Calculated properties

Within HSE06 hybrid DFT, Ce<sub>2</sub>ThO<sub>6</sub> (P-3m1) is found to have a calculated band gap of 3.53 eV.
MgPtGa (Pnma) was studied in r2SCAN meta-GGA, where its net moment equals 0.00 μB/atom.
Within RPBE, the (112) face of ThNi<sub>2</sub>B<sub>2</sub>C (I4/mmm) is found to have an adsorption energy of C by RPBE of 2.64 eV.
Within r2SCAN meta-GGA, Ru<sub>3</sub>OsSi<sub>2</sub> (P4/mmm) is found to have a net moment of 0.00 μB/atom.
Within r2SCAN meta-GGA, K<sub>3</sub>W<sub>2</sub>Co<sub>4</sub>As<sub>6</sub> (C2/m) is found to have a largest atomic moment of 1.31 μB, a magnetisation of 0.00 T, a size of the spin polarisation at Fermi level of 0.0 % and a lead of parallel spins over the best other order of -12 meV per magnetic atom.
Within r2SCAN+rVV10, RuTeS (P213) is found to have an energy of formation of -0.51 eV/atom.
SnO grown at 545 °C (anion share 1) with Na at a doping level of 10^19.05 cm⁻³ was studied in HSE (33% exact exchange), where its acceptor level equals 0.0606 eV.
chalcopyrite-type LiPN<sub>2</sub> was studied in r2SCAN meta-GGA, where its bulk modulus equals 145 GPa.
Within r2SCAN+rVV10, PbTi<sub>2</sub>SnO<sub>6</sub> (R-3) is found to have a calculated band gap of 1.43 eV.
the Se point defect in the Al<sub>39</sub>Ga<sub>9</sub>N<sub>48</sub> host was studied in r2SCAN (Freysoldt), where its (+/−) depth equals -0.249 eV, its correlation energy U equals 0.603 eV and its optical ionisation energy equals 0.539 eV.
Within HSE (33% exact exchange) defect and phase energies in mass action, a solid solution of 6 mol% MgTe in ZnTe, Li-doped at a level of 10^18.7 cm⁻³, grown under hydrogen (10^−2.5 bar, 925 °C, anion share 1) and thermally annealed at 900 °C is found to have a supersaturation of -0.486 eV.
K<sub>3</sub>B<sub>6</sub>O<sub>10</sub>Br (R3m) was studied in r2SCAN meta-GGA, where its energy of formation equals -2.54 eV/atom.